| Crystal | Symmetry | Case | Method | Remark | Result |
|---|---|---|---|---|---|
| SiHCl(a) → SiH(a) + Cl(a) on the Ru(0001) facet | - | - | r²SCAN+rVV10//rev-vdW-DF2 | the same calculation in rev-vdW-DF2 missed its lab check; the barrier may be far too high, as the path may not begin at the reactant's lowest pose | reaction barrier measured from the adsorbed reactant 0.36 eV |
| MgRh6P4 | No. 187 | r2SCAN structure | HSE06 + Boltzmann transport with a constant relaxation time | the same calculation in r2SCAN missed its lab check on Hall coefficients for a constant mean free path; the mean Hall coefficient's sign depends on the scattering that is assumed | low-field Hall coefficient R0 for H ∥ a at T = 295 K -4.20 ×10⁻¹⁰ m³/C; ordinary part of the weak-field Hall coefficient at 295 K for H//c (RH < 0 if electron-like) -0.819 ×10⁻¹⁰ m³/C; direction-averaged ordinary low-field Hall coefficient RH at 295 K (negative for electrons) -3.08 ×10⁻¹⁰ m³/C |
| freestanding (11-20)-oriented film of wurtzite GaN (P63mc, 10 cation layers thick) | - | with 1 NH3 taken up on each face per 29 Å² cell | one-shot HSE06 on r²SCAN+rVV10 orbitals and geometries | not checked against measurements; sensitive to the arrangement of H | IE shift vs. bare film (from bulk Ev, avg. of both faces) -0.64 eV |
| beta-Si3N4 | P63/m | Si on N's site, on the N site with 3 Si neighbours at a mean 1.73 Å, net spin 1 μB at charge +2 and 0 μB at charge +1 | DFT-r2SCAN | one charge would lose its carrier to a band; this method missed its lab check | (+2/+1) charge transition level above the VBM -0.24 eV; (+2/+1) charge transition level below the CBM 5.23 eV |
| amorphous HfO2 with 6.7 OH per nm² | - | reaction [C11H19O2]* + HfCp(NMe2)3 → NMe2* + [C11H19O2]Hf(C5H5)(NMe2)2* (HfCp(NMe2)3 = (cyclopentadienyl)tris(dimethylamido)hafnium) at a full inhibitor layer of 2,2,6,6-tetramethyl-3,5-heptanedione (enol) (bound by Hthd + OH* → C11H19O2* + H2O; 1.7 per nm²), 1.19 nm² cell | optB88-vdW//r²SCAN+rVV10 | not checked against measurements; from a constrained structure, not a true saddle; one patch of a glass that a learned potential made | saddle-point energy relative to the isolated reactants 3.58 eV; Ea from the adsorbed state 4.60 eV |
| Ni adatom on Ag(111) | - | - | RPBE | the same calculation in r2SCAN+rVV10 missed its lab check on metal adatoms | adsorption energy referenced to the isolated gas-phase atom (negative if bound) -2.048 eV |
| gaseous Cu(acac)(CO) | - | name: (acetylacetonato)(carbonyl)copper | ωB97M-V//ωB97X-D3(BJ) | - | energy change on structural relaxation of the cation after vertical ionization -0.36 eV |
| amorphous mixed oxide of indium, gallium and zinc in the atomic proportions 1:1:2 | - | Ga atom (bonded to 4 O; 2.67 Å from the defect) at interstitial H (charge +1; as a hydroxyl; nearest metals Zn at 2.3 Å, Ga at 2.4 Å, Ga at 2.7 Å, Zn at 2.9 Å and Zn at 3.1 Å) | DFT-r2SCAN | not checked against measurements; a learned potential made the glass; includes a lasting rearrangement of the glass; without the cell's charged background, about 0.2 eV higher per unit of positive charge; with the core hole its sign may differ | initial-state Ga 1s core-level binding energy shift relative to the Ga average in the defect-free film 0.01 eV; initial-state Ga 1s core-level shift (CLS) from the same atom's binding energy in the pristine structure -0.01 eV |
| beta-gallium oxide | - | tellurium substituting for oxygen, on the O site with 3 Ga neighbours at a mean 1.91 Å, net spin 1 μB at charge +5 and 0 μB at charge +4 | DFT-r2SCAN | it has rearranged away from the named sites; one charge is never the lowest (negative U); the same atoms are lower as another defect; an unsure charge correction | configuration coordinate displacement ΔQ for the +5/+4 transition 4.14 amu^½ Å; largest single-atom relaxation between charge states +5 and +4 0.28 angstrom |
| rutile TiO2 with 2 Sc for Ti and 1 O vacancy in 8 formula units | - | lowest arrangement found, (110) film clamped to the lattice of SnO2, space group Cm, the ideal rutile cell's axes a ≤ b | DFT-PBEsol | not checked against measurements; for one orientation of the dopants | lattice constant a 4.598 angstrom; unit-cell edge length b 4.661 angstrom; c-axis lattice constant 3.214 angstrom; formula unit volume Vfu 34.44 Å³; max. cell-angle deviation from 90° 0.4 degrees |
| α-PbO2-type TiO2 with 2 Al substituted for Ti and 1 O vacancy per 8 formula units | - | one quasi-random cell, stress-free | HSE06 on r²SCAN+rVV10 geometries | the same calculation in r2SCAN+rVV10 missed its lab check; these methods wrongly put other TiO2 phases below rutile; the α-PbO2-type cell's phonons weren't tested | energy difference ΔE relative to the rutile structure 25.7 meV per formula unit |
| a 6-atom Rh cluster on monolayer MoTe2 | - | lowest flat-lying form | r²SCAN+rVV10 | the flat form isn't level | shortest intracluster Rh–Rh distance 2.50 angstrom; nearest-neighbor distance to a surface Te atom 2.44 angstrom; Q_Bader of the cluster -1.10 e; net Hirshfeld spin moment of the cluster 3.3 μB; energy to detach the cluster from the support with its shape held frozen (positive if bound) 9.80 eV |
| wet-etch reaction in which aqueous OH⁻ breaks the Si-Si bond of silicon modeled as a SiH2F-SiH3 cluster | - | 3 further explicit waters, etchant at 1 mol/L, associative path | r²SCAN-D4/SMD//B3LYP-D4 | this method missed its lab check; the change with temperature is unreliable; rough, as its top isn't a saddle | common logarithm of the transition-state theory (TST) rate per bond per second in 1 molar etchant at 80 °C 6.3 |
| dissociation of adsorbed BH3 into adsorbed BH2 and H on F-precovered Ir(111) (7.8 F atoms per nm²) | - | 1.03 nm² cell | rev-vdW-DF2 | not checked against measurements | ΔEr (each adsorbed species calculated separately) 0.18 eV |
| molybdenum | No. 229 | substitutional-interstitial Al-O pair (Al on the Mo site), 108-site supercell, 3.34 Å apart, sharing 2 host neighbours, O beside 4 Mo | PBEsol on rescaled r²SCAN geometries | not checked against measurements; the interaction reaches far, so further shells and periodic images may matter | binding energy (positive for attraction) 0.148 eV |
| gaseous SiMe3I | - | name: iodotrimethylsilane | binary-encounter-Bethe (BEB) theory on Hartree-Fock orbitals with an ωB97M-V threshold | not checked against measurements | electron-impact total ionization cross section (TICS) at 70 eV 17.3 Å²; electron-impact total ionization cross section (TICS) at 100 eV 16.3 Å²; electron-impact total ionization cross section (TICS) at 200 eV 12.3 Å²; electron-impact total ionization cross section (TICS) at 500 eV 6.93 Å²; electron-impact total ionization cross section (TICS) at 1000 eV 4.14 Å² |